Formula; Space group; Theory; Absorption of a small sphere in water (400 to 700 nm) [μm²/μm³]; Absorption of a small sphere in water (700 to 1350 nm) [μm²/μm³]
CaAg4ZnIn2; R-3m; r²SCAN; 15; 3.8
YZr5Al3; P63/mcm; r²SCAN; 12; 5.0
Sc3HfZr2; Pmmn; r²SCAN; 20; 5.0
Ta14WRu; Cmmm; r²SCAN; 14; 5.0
Cu2Ag2Au3; Cmmm; r²SCAN; 30; 1.7
ZrNbAl4; F-43m; r²SCAN; 11; 5.6
TiNbMnRu; P4mm; r²SCAN; 7.0; 2.8
Y4Ni2GaGe4; C2/m; r²SCAN; 14; 4.9